ScNi4Ge2 (P4_2/mnm, tetragonal) was studied in r2SCAN, where its absorption of a small sphere in water (400 to 700 nm) equals 20 μm²/μm³ and its absorption of a small sphere in water (700 to 1350 nm) equals 4.9 μm²/μm³.
NbPd6Pt2 (C2/m, monoclinic) was studied in r2SCAN, where its interband ε2 (0.5 eV) equals 95, its interband ε2 (0.75 eV) equals 71, its interband ε2 (1 eV) equals 56, its interband ε2 (1.25 eV) equals 55, its interband ε2 (1.5 eV) equals 40 and its interband ε2 (2 eV) equals 31.